Calculated properties

Q: What does r2SCAN give for Al3SnB4O12 [R32, no. 155]?
A: The mean phonon frequency (Al) is 416 cm-1, the mean phonon frequency (Sn) is 125 cm-1, the mean phonon frequency (B) is 906 cm-1 and the mean phonon frequency (O) is 538 cm-1.

Task: estimate the r2SCAN+rVV10 result for Sr2CaP2 [Cmc21].
Answer: rms displacement along one axis at 0 K (Sr) 0.047 Å, rms displacement along one axis at 0 K (Ca) 0.051 Å and rms displacement along one axis at 0 K (P) 0.056 Å

Task: estimate the r2SCAN + SOC result for conduction electrons in AuAgBaSiTe4 [C2, no. 5] (remark: The undoped crystal's own electrons and holes change the coefficient by 10 μV/K or more up to 10¹⁸ per cm³ at 300 K, up to 10¹⁹ at 600 K and up to 10²⁰ at 900 K, and the second set's often at heavier doping and lower temperature too. Those values, of which some even have their sign reversed, hang on the gap, and on giving electrons and holes the same relaxation time. r2SCAN usually makes a gap too narrow. HSE06 gives these bands a gap of 0.44 eV).
Answer: highest power factor over relaxation time (300 K) 4.4 ×10¹⁰ W/(m K² s), highest power factor over relaxation time (600 K) 11 ×10¹⁰ W/(m K² s) and highest power factor over relaxation time (900 K) 17 ×10¹⁰ W/(m K² s)

Task: estimate the r2SCAN result for ZnMg2As2 [P3m1, no. 156].
Answer: strongest infrared line 151 cm-1, strongest infrared line's intensity 764 km/mol, total infrared intensity 2380 km/mol and highest polar longitudinal frequency 317 cm-1

Task: estimate the r2SCAN result for Bi2TbO4I [P4/mmm, no. 123] (at 300 K).
Answer: median speed (heat carriers along the worst direction) 1.5 km/s and median lifetime (heat carriers along the worst direction) 39 ps

Task: estimate the r2SCAN result for AlInBaF6 [P3m1, no. 156] (at 300 K).
Answer: lattice thermal conductivity (a) 0.87 W/(m K), lattice thermal conductivity (b) 0.87 W/(m K) and lattice thermal conductivity (c) 0.87 W/(m K)

Q: What does HSE06 + SOC give for RhTaGe [Pnma, no. 62]?
A: The undoped carriers of each sign (300 K) is 3.5e+20 per cm³, the undoped carriers of each sign (600 K) is 4.4e+20 per cm³ and the undoped carriers of each sign (900 K) is 5.9e+20 per cm³.

Task: estimate the r2SCAN result for BaO2 [Pnma, no. 62].
Answer: energy above hull 23 meV/atom, cohesive energy 4.64 eV/atom and density 5.62 g/cm³
As measured, BaO2 (tetragonal, I4/mmm) has a density of 5.43 g/cm³.

Task: estimate the r2SCAN result for SrAl2O7B2 [R32, no. 155].
Answer: static dielectric constant 5.3

Q: What does r2SCAN give for Ir3Ge7 [Im-3m, no. 229]?
A: The rms displacement along one axis at 298 K (Ir) is 0.054 Å and the rms displacement along one axis at 298 K (Ge) is 0.070 Å.

Task: estimate the r2SCAN result for Sn2Ru3Ta2 [R3m, no. 160] (remark: without LO-TO splitting).
Answer: highest zone-center phonon 240 cm⁻¹

Q: What does r2SCAN + SOC give for conduction electrons in HgAg2GeTe4 [I-4, no. 82] (remark: The undoped crystal's own electrons and holes change the coefficient by 10 μV/K or more up to 10¹⁸ per cm³ at 300 K, up to 10¹⁹ at 600 K and up to 10²⁰ at 900 K, and the second set's often at heavier doping and lower temperature too. Those values hang on the gap, and on giving electrons and holes the same relaxation time. r2SCAN usually makes a gap too narrow. HSE06 gives these bands a gap of 0.33 eV)?
A: The Seebeck coefficient at 900 K (doping 1e+18 per cm³) is -54 μV/K, the Seebeck coefficient at 900 K (doping 1e+19 per cm³) is -96 μV/K and the Seebeck coefficient at 900 K (doping 1e+20 per cm³) is -160 μV/K.